Simulation summary

harmonic transition-state theory on RPBE//rev-vdW-DF2 gives the elementary step Ta(NH)Br* → Ta(NH)* + Br* on the N-terminated (10-11) surface of ε-phase TaN a 200 °C forward rate constant, log10(k/s⁻¹) of 4.7, a 300 °C forward rate constant, log10(k/s⁻¹) of 6.1, a 400 °C forward rate constant, log10(k/s⁻¹) of 7.0 and a common logarithm of the rate constant of the back reaction in s⁻¹ per site, at 300 °C and unit coverages of 10.3.

harmonic transition-state theory on r2SCAN+rVV10//rev-vdW-DF2 predicts that the reaction CH3C(O)2CHC(CH3)O* → acac* + O* on Ru(10-11) (acac: acetylacetonate) (remark: the same calculation in rev-vdW-DF2 missed its lab check on barriers) has a 200 °C forward rate constant, log10(k/s⁻¹) of 9.7, a 300 °C forward rate constant, log10(k/s⁻¹) of 10.4, a 400 °C forward rate constant, log10(k/s⁻¹) of 10.9 and a common logarithm of the rate constant of the back reaction in s⁻¹ per site, at 300 °C and unit coverages of 0.2.

harmonic transition-state theory on rev-vdW-DF2 gives the reaction Al(iPr-amd)* → Al* + iPr-amd* on Al-terminated θ-CuAl2(001) (iPr-amd: N,N'-diisopropylacetamidinate) (remark: this method missed its lab check on barriers; no saddle, as the path falls straight to the products) a 200 °C forward rate constant, log10(k/s⁻¹) of 9.2, a 300 °C forward rate constant, log10(k/s⁻¹) of 10.0, a 400 °C forward rate constant, log10(k/s⁻¹) of 10.6 and a common logarithm of the rate constant of the back reaction in s⁻¹ per site, at 300 °C and unit coverages of 6.2.

harmonic transition-state theory on RPBE//rev-vdW-DF2 predicts that the elementary step SiC* -> C* + Si* on the Rh(111) surface has a 200 °C forward rate constant, log10(k/s⁻¹) of 10.2, a 300 °C forward rate constant, log10(k/s⁻¹) of 10.6, a 400 °C forward rate constant, log10(k/s⁻¹) of 10.9 and a common logarithm of the rate constant of the back reaction in s⁻¹ per site, at 300 °C and unit coverages of 7.7.

harmonic transition-state theory on RPBE//rev-vdW-DF2 predicts that the reaction N2* → 2 N* on Si-terminated C54-TiSi2(111) has a 200 °C forward rate constant, log10(k/s⁻¹) of -0.5, a 300 °C forward rate constant, log10(k/s⁻¹) of 1.6, a 400 °C forward rate constant, log10(k/s⁻¹) of 3.1, a common logarithm of the rate constant of the back reaction in s⁻¹ per site, at 300 °C and unit coverages of -10.4 and a log10 of the reactive sticking probability at 300 °C of -15.0.

harmonic transition-state theory on optB88-vdW//rev-vdW-DF2 predicts that the reaction Al(CH3)2Cl* + ScI3* → Al(CH3)2ClI* + ScI2* on Al/Sc-terminated Al3Sc(111) (remark: the same calculation in rev-vdW-DF2 missed its lab check on barriers; only an estimate, as no saddle converged) has a log₁₀(k1/s⁻¹), forward step, per site with θ = 1 for each adsorbed reactant, T = 200 °C of -2.5, a log₁₀(k1/s⁻¹), forward step, per site with θ = 1 for each adsorbed reactant, T = 300 °C of 0.0, a log₁₀(k1/s⁻¹), forward step, per site with θ = 1 for each adsorbed reactant, T = 400 °C of 1.8 and a common logarithm of the rate constant of the back reaction in s⁻¹ per site, at 300 °C and unit coverages of 8.6.

harmonic transition-state theory on rev-vdW-DF2 gives the reaction cyclo[C(CHCH2)CHCHCHCHCH]* + O* → cyclo[C(CHCH)CHCHCHCHCH]* + OH* on Mo(111) (remark: this method missed its lab check on barriers) a log₁₀(k1/s⁻¹), forward step, per site with θ = 1 for each adsorbed reactant, T = 200 °C of 3.3, a log₁₀(k1/s⁻¹), forward step, per site with θ = 1 for each adsorbed reactant, T = 300 °C of 5.0, a log₁₀(k1/s⁻¹), forward step, per site with θ = 1 for each adsorbed reactant, T = 400 °C of 6.2 and a common logarithm of the rate constant of the back reaction in s⁻¹ per site, at 300 °C and unit coverages of 9.9.

harmonic transition-state theory on rev-vdW-DF2 gives the dissociation of SiCl2OCH(CH2N(CH3)2)(CH3)* into SiClOCH(CH2N(CH3)2)(CH3)* and Cl* on Ni-terminated δ-Ni2Si(100) (cell axes b < a < c) (remark: this method missed its lab check on barriers) a 200 °C forward rate constant, log10(k/s⁻¹) of 10.2, a 300 °C forward rate constant, log10(k/s⁻¹) of 10.6, a 400 °C forward rate constant, log10(k/s⁻¹) of 10.9 and a common logarithm of the rate constant of the back reaction in s⁻¹ per site, at 300 °C and unit coverages of 8.9.

harmonic transition-state theory on r2SCAN+rVV10//rev-vdW-DF2 gives CH3NH2* dissociation into CH3* and NH2* on Ni(111) (remark: the same calculation in rev-vdW-DF2 missed its lab check on barriers) a 200 °C forward rate constant, log10(k/s⁻¹) of -6.8, a 300 °C forward rate constant, log10(k/s⁻¹) of -3.3, a 400 °C forward rate constant, log10(k/s⁻¹) of -0.9, a common logarithm of the rate constant of the back reaction in s⁻¹ per site, at 300 °C and unit coverages of -6.2 and a log10 of the reactive sticking probability at 300 °C of -9.7.

harmonic transition-state theory on rev-vdW-DF2 predicts that CH3CH* dissociation into CH3* and CH* on Ir(111) (remark: this method missed its lab check on barriers) has a 200 °C forward rate constant, log10(k/s⁻¹) of 3.8, a 300 °C forward rate constant, log10(k/s⁻¹) of 5.4, a 400 °C forward rate constant, log10(k/s⁻¹) of 6.6 and a common logarithm of the rate constant of the back reaction in s⁻¹ per site, at 300 °C and unit coverages of 0.2.

harmonic transition-state theory on optB88-vdW//rev-vdW-DF2 predicts that Al(CH3CH(CH3)O)Cl2* → Al(CH3CH(CH3)O)Cl* + Cl* on the Al-terminated Al3Ti(110) surface (remark: the same calculation in rev-vdW-DF2 missed its lab check on barriers) has a 200 °C forward rate constant, log10(k/s⁻¹) of 9.8, a 300 °C forward rate constant, log10(k/s⁻¹) of 10.3, a 400 °C forward rate constant, log10(k/s⁻¹) of 10.6, a common logarithm of the rate constant of the back reaction in s⁻¹ per site, at 300 °C and unit coverages of 12.8 and a log10 of the reactive sticking probability at 300 °C of 0.0.

harmonic transition-state theory on optB88-vdW//rev-vdW-DF2 gives the surface reaction HCl* + O* → OH* + Cl* on the Co/Si-terminated CoSi(100) surface (remark: the same calculation in rev-vdW-DF2 missed its lab check on barriers; no saddle, as the path falls straight to the products) a log₁₀(k1/s⁻¹), forward step, per site with θ = 1 for each adsorbed reactant, T = 200 °C of 10.7, a log₁₀(k1/s⁻¹), forward step, per site with θ = 1 for each adsorbed reactant, T = 300 °C of 10.9, a log₁₀(k1/s⁻¹), forward step, per site with θ = 1 for each adsorbed reactant, T = 400 °C of 11.1 and a common logarithm of the rate constant of the back reaction in s⁻¹ per site, at 300 °C and unit coverages of 3.0.

harmonic transition-state theory on RPBE//rev-vdW-DF2 predicts that the reaction AlH(N(CH3)3)* → Al(N(CH3)3)* + H* on Al-terminated γ-TiAl(110) has a 200 °C forward rate constant, log10(k/s⁻¹) of 10.4, a 300 °C forward rate constant, log10(k/s⁻¹) of 10.9, a 400 °C forward rate constant, log10(k/s⁻¹) of 11.3 and a common logarithm of the rate constant of the back reaction in s⁻¹ per site, at 300 °C and unit coverages of 8.3.

harmonic transition-state theory on r2SCAN+rVV10//rev-vdW-DF2 predicts that the reaction cyclo[CH(O)CH2CH2CHCHCH]* + O* → cyclo[CCHCH(O)CH2CH2CH]* + OH* on W(110) (remark: the same calculation in rev-vdW-DF2 missed its lab check on barriers) has a log₁₀(k1/s⁻¹), forward step, per site with θ = 1 for each adsorbed reactant, T = 200 °C of -2.9, a log₁₀(k1/s⁻¹), forward step, per site with θ = 1 for each adsorbed reactant, T = 300 °C of -0.1, a log₁₀(k1/s⁻¹), forward step, per site with θ = 1 for each adsorbed reactant, T = 400 °C of 1.9 and a common logarithm of the rate constant of the back reaction in s⁻¹ per site, at 300 °C and unit coverages of 5.8.

harmonic transition-state theory on optB88-vdW//rev-vdW-DF2 gives the dissociation of adsorbed (CH3)3CNH2 into adsorbed (CH3)3CNH and H on Mo/Si-terminated tetragonal MoSi2(110) (remark: the same calculation in rev-vdW-DF2 missed its lab check on barriers) a 200 °C forward rate constant, log10(k/s⁻¹) of -0.4, a 300 °C forward rate constant, log10(k/s⁻¹) of 1.9, a 400 °C forward rate constant, log10(k/s⁻¹) of 3.5, a common logarithm of the rate constant of the back reaction in s⁻¹ per site, at 300 °C and unit coverages of 2.2 and a log10 of the reactive sticking probability at 300 °C of -3.5.

harmonic transition-state theory on optB88-vdW//rev-vdW-DF2 gives NO* dissociation to N* and O* on the Co(0001) surface (remark: the same calculation in rev-vdW-DF2 missed its lab check on barriers) a 200 °C forward rate constant, log10(k/s⁻¹) of 3.1, a 300 °C forward rate constant, log10(k/s⁻¹) of 4.8, a 400 °C forward rate constant, log10(k/s⁻¹) of 6.0 and a common logarithm of the rate constant of the back reaction in s⁻¹ per site, at 300 °C and unit coverages of -9.2.

harmonic transition-state theory on r2SCAN+rVV10//rev-vdW-DF2 predicts that the reaction Ni(CH2CHCH2)(Cp)* → Ni(Cp)* + CH2CHCH2* on Ni/Si-terminated NiSi(111) precovered with 2.6 Si per nm² (1.16 nm² cell) (remark: the same calculation in rev-vdW-DF2 missed its lab check on clean surfaces' barriers; may be too fast, as any rise to the separated fragments isn't counted) has a 200 °C forward rate constant, log10(k/s⁻¹) of 11.1, a 300 °C forward rate constant, log10(k/s⁻¹) of 11.5, a 400 °C forward rate constant, log10(k/s⁻¹) of 11.8 and a log10 of the reactive sticking probability at 300 °C of 0.0.

harmonic transition-state theory on RPBE//rev-vdW-DF2 gives Al/Co-terminated CoAl(110): Al(Me-amd)Cl2* -> AlCl2* + Me-amd* (Me-amd: N,N'-dimethylacetamidinate) a 200 °C forward rate constant, log10(k/s⁻¹) of 13.0, a 300 °C forward rate constant, log10(k/s⁻¹) of 13.1, a 400 °C forward rate constant, log10(k/s⁻¹) of 13.1, a common logarithm of the rate constant of the back reaction in s⁻¹ per site, at 300 °C and unit coverages of 10.0 and a log10 of the reactive sticking probability at 300 °C of -8.2.

harmonic transition-state theory on RPBE//rev-vdW-DF2 predicts that H atom transfer from adsorbed COH to the Al-terminated Al3Ta(110) surface, leaving CO* has a 200 °C forward rate constant, log10(k/s⁻¹) of 6.0, a 300 °C forward rate constant, log10(k/s⁻¹) of 7.3 and a 400 °C forward rate constant, log10(k/s⁻¹) of 8.2.

harmonic transition-state theory on optB88-vdW//rev-vdW-DF2 predicts that CH3CH2CHC* → CH3CHCHC* + H* on Al/Ir-terminated IrAl(110) (remark: the same calculation in rev-vdW-DF2 missed its lab check on barriers) has a 200 °C forward rate constant, log10(k/s⁻¹) of 6.5, a 300 °C forward rate constant, log10(k/s⁻¹) of 7.5, a 400 °C forward rate constant, log10(k/s⁻¹) of 8.3 and a common logarithm of the rate constant of the back reaction in s⁻¹ per site, at 300 °C and unit coverages of 8.4.

harmonic transition-state theory on rev-vdW-DF2 predicts that the reaction Si2H6* + I* → SiH3SiH2* + HI* on Si-terminated TaSi2(10-12) precovered with 6.5 I per nm² (1.53 nm² cell) (remark: this method missed its lab check on clean surfaces' barriers; the surface itself rearranges; an adsorbed state may be short-lived; the barrier may be too high, as the path starts above the reactants' lowest state; the layer rearranges into a higher form than its reference, and a lower one may exist; the search may have missed a lower arrangement of the layer; only an estimate, as no saddle converged) has a log₁₀(k1/s⁻¹), forward step, per site with θ = 1 for each adsorbed reactant, T = 200 °C of -18.1, a log₁₀(k1/s⁻¹), forward step, per site with θ = 1 for each adsorbed reactant, T = 300 °C of -13.2, a log₁₀(k1/s⁻¹), forward step, per site with θ = 1 for each adsorbed reactant, T = 400 °C of -9.8 and a common logarithm of the rate constant of the back reaction in s⁻¹ per site, at 300 °C and unit coverages of -6.1.

harmonic transition-state theory on RPBE//rev-vdW-DF2 predicts that the elementary step CHNH* → HCN* + H* on β-Mo2N(001) (Mo/N termination) has a 200 °C forward rate constant, log10(k/s⁻¹) of 2.8, a 300 °C forward rate constant, log10(k/s⁻¹) of 4.7, a 400 °C forward rate constant, log10(k/s⁻¹) of 6.0 and a common logarithm of the rate constant of the back reaction in s⁻¹ per site, at 300 °C and unit coverages of 3.5.